First-principles data

compound; space group; functional; elastic Debye temperature [K]
Ga2AlAs3; P3m1; GFN1-xTB (tight binding); 286.4
SrCaS2; P4/mmm; rVV10; 385.0